Calculations on the Zn_{In}–Mg_{In} pair in c-indium(III) oxide (in its lowest form at each charge) with DD-r2SCAN (remark: the pair may not be bound; not checked against measurements) yield a lowest principal value of the elastic dipole (positive if it expands the crystal) (charge -2, Fermi level at the valence band top) of -7.5 eV, a middle principal value of the elastic dipole (positive if it expands the crystal) (charge -2, Fermi level at the valence band top) of -6.8 eV and a highest principal value of the elastic dipole (positive if it expands the crystal) (charge -2, Fermi level at the valence band top) of -6.3 eV.
With r2SCAN+rVV10//rev-vdW-DF2, we obtain for the dissociation of adsorbed HCOOH into adsorbed CHOH and O on CO-precovered Ru(101̄5) (8.9 CO per nm²) (1.35 nm² cell) (remark: not checked against measurements; the layer rearranges into a higher form than its reference, and a lower one may exist; the search may have missed a lower arrangement of the layer) a reaction energy (each species adsorbed separately) of 0.34 eV.
Calculations on an ordered monolayer of the thiol C12H26S (R-SH → RS* + H*, R = dodecyl, H* on a surface anion) on clean β-Ga₂O₃ (010) surface (1.46 molecules per nm², 1 per cell) with r2SCAN+rVV10 on rev-vdW-DF2 geometries (remark: this kind of calculation missed its lab check; such changes were mostly too negative) yield a change in work function on coating (the step in the vacuum level, with no band bending) of -1.34 eV.
Calculations on an ordered monolayer of the carboxylic acid C12H25NO2 (R-COOH → RCOO* + ½ H2, R = 11-aminoundecyl) on clean Ta(110) (4.35 molecules per nm², 1 per cell) with optB88-vdW on rev-vdW-DF2 geometries (remark: this kind of calculation missed its lab check; such changes were mostly too negative; noisy by about 0.05 eV; a carboxylate has bent over, and binds through its carbon too) yield a change in work function on coating of -2.31 eV.
With r²SCAN, we obtain for a single W interstitial in amorphous SiOₓ, x = 1.5 (charge +1, mean over cells) (remark: not checked against measurements; the glass is a bond-switching model; an electronic state is unsure) a barrier to migrate 10 Å from its lowest site of 2.75 eV.
Calculations on the reactant complex of the gas-phase oxidative addition NbHCp2 + SiH2Cl2 → NbH2(SiHCl2)Cp2 (triplet) with PBE0-D3(BJ)//ωB97X-D3(BJ) (remark: not checked against measurements) yield an enthalpy at 298 K relative to the separated reactants of -22.7 kJ/mol.
With ωB97M-V//r2SCAN+rVV10, we obtain for the etch step (*Ge)3GeBr + HF(g) → (*Ge)2GeBrF + *GeH (HF breaking the Ge-Ge back bond) on Ge(111) with one H bonded to every outermost Ge atom (1.25 nm² cell) (remark: r2SCAN+rVV10 missed its lab check on barriers) an activation barrier (from the adsorbed state) of 2.48 eV, a transition-state energy (relative to the separated reactants) of 2.23 eV and a reverse barrier of 1.58 eV.
With DD-RSH-CAM, we obtain for a substitutional K impurity at the Zn site in ordered Mg₀.₁₂₅Zn₀.₈₇₅Se (F-43m, no. 216) (ordered compound, not a random alloy, Wyckoff site 4b, 4 × Se at d_avg = 2.47 Å) a distance from the K atom to its nearest neighbour, Se (charge +1) of 2.89 Å, a displacement of the K atom from the lattice site (charge +1) of 1.80 Å, a distance from the K atom to its nearest neighbour, Se (charge 0) of 2.86 Å, a displacement of the K atom from the lattice site (charge 0) of 0.70 Å, a distance from the K atom to its nearest neighbour, Se (charge -1) of 2.88 Å and a displacement of the K atom from the lattice site (charge -1) of 0.20 Å.
With LC-ωPBE + transition-state theory with a kT/h prefactor, we obtain for As_2O≡Ga• near Al₂O₃ on cation-terminated In₀.₅Ga₀.₅As(001) (0.5 Å into the In0.5Ga0.5As from interface 1, the upper cation-terminated (001) face of In0.5Ga0.5As against Al2O3, total charge 0, reaction: among the atoms of Ga• + HCl, a step that breaks As-In, In-O, O-Al and Cl-H and forms In-O, In-Cl, Ga-H and Al-O) (remark: one path at one site in one model; a more direct path may be much lower; not checked against measurements) a log10 of the zero-point-corrected reverse rate per second (at 125 °C) of -2.7 and a log10 of the zero-point-corrected reverse rate per second (at 400 °C) of 3.9.
Calculations on the [112̄]-oriented open step edge on the (111) face of nickel disilicide (fluorite structure, unreconstructed, terrace ending in a whole Si-Ni-Si layer, one layer high, from the vicinal (597) surface with terraces 13.3 Å wide, second lowest-energy edge termination in PBEsol at midway chemical potentials, whose least coordinated atom is Si with 5 neighbours, with 1 more Si atom per period than the crystal and its terraces would have, mean over the Ni atoms with 7 neighbours within 2.80 Å) with PBEsol yield an outward displacement from the bulk site (normal to the vicinal surface) of -0.03 Å, a mean change in its bond lengths from the bulk of -0.6 % and a centre of its occupied d states (relative to the Fermi level) of -3.26 eV.
Calculations on an ordered monolayer of the amine C12H27N (R-NH2 → RNH2*, R = dodecyl) on bare Rh(111) (4.6 molecules per nm², 2 per cell) with rev-vdW-DF2 (remark: this kind of calculation missed its lab check; such tilts were far too large) yield a mean tilt of the tails from the surface normal of 36 degrees.
Calculations on the recoil ejection of ZnF from the surface of HF-modified (5.2 nm⁻²) reconstructed a-InGaZnO₄ surface with OH (kick along the outward normal to the group ZnF as a whole with ligands that it shared with its neighbours, which has 3 Zn-O, 1 Zn-F and 1 F-Zn bonds to the surface and whose Zn lies 3.80 Å below the highest atom, 1.16 nm² cell at 0 K) with RPBE on r2SCAN geometries (remark: not checked against measurements; a learned potential made the glass) yield a frozen-atom removal energy (to take neutral ZnF far away with every atom frozen) of 6.22 eV.
Calculations on the band of the Ge-H stretch of GeH bonded to Ge and two Si (one mode per cell) at the reacting site before the step Br* + H* → HBr(g) (at two bonded surface atoms (Ge-Br and Ge-H)) on otherwise H-covered Si(110) (1.3 nm² cell) with rev-vdW-DF2 yield a mean length of the stretching bonds of 1.552 Å.
Calculations on the reaction O(surface) + 2 HCl(g) → 2 Cl(surface) + H2O(g) on Cl-substituted anatase TiO₂(001), with 5.5 O/nm² of the initially bare surface replaced by 2 Cl per O (1.28 nm² cell) with RPBE//r2SCAN+rVV10 (remark: not checked against measurements; a rebuilt layer, which a real surface needn't reach; the starting surface has a lower form) yield a mean reaction energy (from zero up to this coverage) of -0.78 eV and a mean reaction energy (from 3.1 per nm² up to this coverage) of -0.21 eV.
With HSE06 ΔSCF on r2SCAN geometries, we obtain for an O atom (of a hydroxyl; neighbours In at 2.26 Å (which has 6 O), In at 2.38 Å (6 O), In at 2.46 Å (6 O); H at 0.970 Å; 0.97 Å from the defect) at interstitial H (charge -1; as a hydroxyl; nearest metals In at 2.5 Å, In at 2.5 Å, In at 2.6 Å, In at 2.9 Å and In at 2.9 Å) in amorphous In-Zn mixed oxide with a molar In-to-Zn ratio of 5:1 (remark: a learned potential made the glass; the structure isn't a minimum in HSE06; it may ionize in a larger cell; metals trap two of the electrons, and in HSE06 such forms are almost never as stable as charge +1; includes a lasting rearrangement of the glass; without the cell's charged background, about 0.2 eV higher per unit of positive charge) a core-level O 1s binding-energy shift (relative to its element's mean in the defect-free film) of 1.28 eV.
Calculations on the band of the bend of CH bonded to two O (the lower in wavenumber of 2 such; one mode per cell) at the reacting site after the step O-Ru(C5H5)* + HCOOH → O-Ru(O2CH)* + CpH (earlier: RuCp2 binds at O-H and loses Cp as CpH) on low-cristobalite SiO₂(101) (single-silanol coverage: 4.9 nm⁻²) (1.6 nm² cell) with PBEsol (remark: not checked against measurements; the product may have lower forms) yield an infrared intensity (per cell, field normal to the surface) of 11 km/mol.